With PBEsol ΔSCF on r2SCAN+rVV10 geometries, we obtain for a surface Al atom (bonded to 3 O, and to Cl of the adsorbate; 0.5 Å above the adsorbate-free surface's top heavy atom) beside the adsorbed product of the step BCl3 → BCl2* + Cl* on bare α-Al2O3(0001) (coverage 0.73 per nm²) (remark: its lab check passed, but had no case like this; the product may have lower forms) an Al 2p3/2 binding energy shift relative to the substrate peak of -0.50 eV.

With HSE06 ΔSCF on r2SCAN+rVV10 geometries, we obtain for a surface Al atom (bonded to 3 N, and to N of the adsorbate; level with the adsorbate-free surface's top heavy atom) beside reacted SiH3(NiPr2) (split into C6H16NSi (on Al and N) and H (on Al)) on bare (101̄0) face of AlN (coverage 1.08 per nm²) (remark: its lab check passed, but had no case like this; other products may be lower) an Al 2p3/2 binding energy shift relative to the substrate peak of 0.39 eV.